Simulation summary

RPBE ΔSCF on r²SCAN+rVV10 geometries run on bare Cu(111), surface Cu atom (bonded to 9 Cu, and to O of the adsorbate; 0.1 Å above the adsorbate-free surface's top heavy atom; one of 3 alike) beside the adsorbed product of the step H2O → OH* + H* (H2O dissociates at a bond to H), coverage 1.14 per nm² (remark: the product may have lower forms) finished: Cu 2p3/2 core-level binding energy (CLBE, Fermi-level reference, aligned to one measured peak) = 932.39 eV, copper 2p3/2 core-electron binding energy shift (ΔCEBE) from the same level in the substrate = -0.42 eV